First-principles data

PBEsol on rescaled r2SCAN geometries predicts that a suspended (0001)-oriented film, 0.89 nm in thickness, of rhenium (Re) [P63/mmc] (number of atomic layers N = 4) (remark: not checked against measurements) has an excess energy over the bulk crystal (0 K) of 0.591 eV/atom and an excess energy per nominal surface area (0 K) of 2.89 J/m².

PBEsol on rescaled r2SCAN geometries gives a free-standing 1.18 nm diameter [2-1-10] nanowire of TaSi2 [P6222] (36 atoms per repeat, as Ta12Si24) (remark: not checked against measurements; partly reconstructed from the ideal cut) an excess energy over the bulk crystal (0 K) of 0.801 eV/atom and an excess energy per nominal surface area (0 K) of 2.63 J/m².

RPBE on rescaled r2SCAN geometries gives a freestanding nanowire (growth direction [0001], diameter 0.84 nm) of Al3Ni2 [P-3m1] (modeled as a periodic Al12Ni8 cell of 20 atoms) (remark: not checked against measurements) an excess energy over the bulk crystal (0 K) of 0.711 eV/atom and an excess energy per nominal surface area (0 K) of 1.72 J/m².

RPBE on rescaled r2SCAN geometries gives a suspended (100)-oriented film, 1.95 nm in thickness, of AlOs [Pm-3m] (13-atomic-layer slab with two Al-terminated surfaces) (remark: not checked against measurements) an excess energy over the bulk crystal (0 K, surplus atoms referred to Al metal) of 0.073 eV/atom and an excess energy per nominal surface area (0 K, surplus atoms referred to Al metal) of 0.83 J/m².